Calculated properties

Q: What does r²SCAN + SOC give for electrons in Ga2SbS4 [P4/nnc]?
A: The Seebeck coefficient at 900 K (doping 1e+18 per cm³) is -741 μV/K, the Seebeck coefficient at 900 K (doping 1e+19 per cm³) is -543 μV/K, the Seebeck coefficient at 900 K (doping 1e+20 per cm³) is -344 μV/K and the Seebeck coefficient at 900 K (doping 1e+21 per cm³) is -141 μV/K.